First-principles data

HSE06@PBE run on monoclinic Sn₂GeZnO₄ [Pm], nanosheet, 1 monolayer (remark: doubtful) finished: ionization potential (IP) = 5.56 eV
PBE run on trigonal InGaNAs (112̄0) [P3m1], thickness t = 7.6 Å finished: ionization potential (IP) = 5.08 eV